Q: What does rev-vdW-DF2//r2SCAN+rVV10 give for RuO4 adsorbed on a full inhibitor layer of CF3COOH (bound by CF3COOH → C2O2F3* + ½ H2; 5.6 per nm²), less one molecule per cell, on clean TiN(100) surface (A = 1.78 nm² per cell) (remark: not checked against measurements)?
A: The molecular adsorption energy (negative if bound) is -3.34 eV.

Task: estimate the optB88-vdW//r2SCAN+rVV10 result for H2 adsorbed on amorphous SiO2 with 4.1 OH per nm², carrying the product of O-H* + Ru(dmpd)2 → O-Ru(dmpd)* + Hdmpd (A = 1.45 nm² per cell) (remark: not checked against measurements; one patch of a glass that a learned potential made; the precursor's own reaction is doubtful; the slab has a lower form).
Answer: molecular adsorption energy (negative if bound) -0.49 eV

Task: estimate the r2SCAN+rVV10 result for MoO2Cl2 adsorbed on a full inhibitor layer of (dimethylamino)trimethylsilane (bound by SiMe3(NMe2) + H* → SiC3H9* + C2H7N; 2.7 per nm²) on amorphous Al2O3 with 7.2 OH/nm² (A = 1.11 nm² per cell) (remark: not checked against measurements; one patch of a glass that a learned potential made; the slab has a lower form).
Answer: molecular adsorption energy (negative if bound) -0.65 eV

Task: estimate the ωB97M-V//r2SCAN+rVV10 result for tetrakis(dimethylamido)titanium adsorbed on a full inhibitor layer of acetic acid (bound by AcOH + NH2* → C2H3O2* + NH3; 4.3 per nm²) on amorphous Si3N4 with 4.3 NH2 and 4.3 NH per nm² (1.16 nm² cell) (remark: not checked against measurements; one patch of a glass that a learned potential made; the slab has a lower form).
Answer: molecular adsorption energy (negative if bound) -0.99 eV